Calculated properties

DFT-r2SCAN gives the zirconium rhodium arsenide ZrRhAs [F-43m] (temp. 300 K) a median MFP of heat-carrying phonons of 45 nm, a median heat-carrier speed of 2.7 km/s and a median phonon scattering time for heat-carrying modes of 16 ps. DFT-r2SCAN predicts that the silver gold aluminum oxide AgAuAl2O4 [P-6m2] (temp. 300 K) has a median MFP of heat-carrying phonons of 43 nm, a median heat-carrier speed of 4.1 km/s and a median phonon scattering time for heat-carrying modes of 14 ps. r²SCAN + spin-orbit coupling gives n-type conduction in yttrium scandium nitride YSc2N3 [P-3m1] (remark: The undoped crystal's own electrons and holes change the coefficient by 10 μV/K or more up to 10¹⁹ per cm³ at 600 K and up to 10¹⁹ at 900 K, and the second set's often at heavier doping and lower temperature too. Those values hang on the gap, and on giving electrons and holes the same relaxation time. r2SCAN usually makes a gap too narrow. HSE06 gives these bands a gap of 0.91 eV) a maximum power factor divided by relaxation time at room temperature of 9.9 ×10¹⁰ W/(m K² s), a maximum power factor divided by relaxation time at 600 K of 27 ×10¹⁰ W/(m K² s) and a maximum power factor divided by relaxation time at 900 K of 47 ×10¹⁰ W/(m K² s). DFT-HSE06 gives the indium zirconium fluoride In3ZrF7 [P1] a high-frequency relative permittivity of 3.90, a refractive index (RI) of 1.97, a birefringence of 0.190, a normal-incidence reflectance below the band gap of 0.107 and an optical polarizability of 22.6 Å³ per formula unit. HSE06 + spin-orbit coupling gives electrons in stannite Cu2ZnSiTe4 [I-42m] a Seebeck coefficient at 900 K and a carrier concentration of 1e+18 cm⁻³ of -501 μV K⁻¹, a Seebeck coefficient at 900 K and a carrier concentration of 1e+19 cm⁻³ of -344 μV K⁻¹, a Seebeck coefficient at 900 K and a carrier concentration of 1e+20 cm⁻³ of -169 μV K⁻¹ and a Seebeck coefficient at 900 K and a carrier concentration of 1e+21 cm⁻³ of -77 μV K⁻¹. r²SCAN+rVV10 predicts that the barium gold tin sulfide BaAu2SnS4 [I222] (remark: without LO-TO splitting) has a highest optical phonon frequency at Γ of 343 cm-1. r²SCAN+rVV10 predicts that In2Te2S [Imm2] (temp. 300 K) has a lattice heat conductivity of 2.9 W/m·K, a lattice thermal conductivity κ_pure of isotopically pure material of 3.0 W/m·K, a lattice thermal conductivity including grain-boundary scattering (100 nm grains) of 2.0 W/m·K, a phonon thermal diffusivity of 2.4 mm²/s, a constant-volume heat capacity of 1.21 MJ/(m³ K) and a heat-capacity-weighted relative anharmonic linewidth (% of phonon frequency) of 1.9. DFT-r2SCAN predicts that LaSiF7 [P2_1/c] has a La RMS displacement per axis at 298 K of 0.084 Å, a Si RMS displacement per axis at 298 K of 0.080 Å and a F RMS displacement per axis at 298 K of 0.124 Å. DFT-r2SCAN predicts that Ba3SrSb2O9 [P-1] has a conduction-band Fröhlich electron–phonon coupling constant of 3.02, a stabilisation energy of the electron polaron of 126 meV, an electron polaron effective mass of 0.82 m_0 and a mean polar LO phonon energy of 40 meV. DFT-r2SCAN gives the europium vanadium oxide EuVO4 [I4_1/a] (temp. 300 K) a third-order force as a percentage of the second-order force for classical thermal displacements of 15, a four-phonon percentage of the total scattering rate of heat-carrying phonons of 3 and a percentage of lattice thermal conductivity from wave-like tunnelling of 5. HSE06 + spin-orbit coupling predicts that holes in the valence band of Bi2TeS2 [R3m] has a Seebeck coefficient at room temperature and a carrier concentration of 1e+18 cm⁻³ of 412 μV K⁻¹, a Seebeck coefficient at room temperature and a carrier concentration of 1e+19 cm⁻³ of 242 μV K⁻¹, a Seebeck coefficient at room temperature and a carrier concentration of 1e+20 cm⁻³ of 141 μV K⁻¹ and a Seebeck coefficient at room temperature and a carrier concentration of 1e+21 cm⁻³ of 51 μV K⁻¹. DFT-r2SCAN predicts that otavite (CdCO3) [R-3c] has a mean static relative permittivity εs of 9.6, a mean polar optical phonon energy of 43 meV and a mean phonon frequency of 66 meV. r²SCAN+rVV10 and r²SCAN predicts that the copper indium aluminum telluride Cu2InAlTe4 [I-4] has a main Raman peak position of 134 cm-1, a percentage share of the strongest Raman line in the spectrum's area of 63, a scattering efficiency of the strongest Raman line of 17000 ×10⁻⁹ per cm per sr, a combined scattering efficiency of all Raman-active modes of 27000 ×10⁻⁹ per cm per sr and a directionally averaged high-frequency permittivity of 9.87. r²SCAN + spin-orbit coupling predicts that holes in Cd4TeSeS2 [I-42m] (remark: The undoped crystal's own electrons and holes change the coefficient by 10 μV/K or more up to 10¹⁸ per cm³ at 900 K, and the second set's often at heavier doping and lower temperature too. Those values hang on the gap, and on giving electrons and holes the same relaxation time. r2SCAN usually makes a gap too narrow. HSE06 gives these bands a gap of 1.44 eV) has a Seebeck coefficient at 900 K and a carrier concentration of 1e+18 cm⁻³ of 667 μV K⁻¹, a Seebeck coefficient at 900 K and a carrier concentration of 1e+19 cm⁻³ of 493 μV K⁻¹, a Seebeck coefficient at 900 K and a carrier concentration of 1e+20 cm⁻³ of 303 μV K⁻¹ and a Seebeck coefficient at 900 K and a carrier concentration of 1e+21 cm⁻³ of 145 μV K⁻¹. DFT-r2SCAN predicts that SrVSeO6 [P-31c] (temp. 600 K) has a κ_lat (a axis) of 2.9 W/m·K, a lattice thermal conductivity κl in the b direction of 2.9 W/m·K and a lattice thermal conductivity κl in the c direction of 1.8 W/m·K. r²SCAN + spin-orbit coupling gives YBi2O4F [P4/mmm] an intrinsic σ/τ at 900 K of 0.00060 ×10¹⁸ per Ω m s.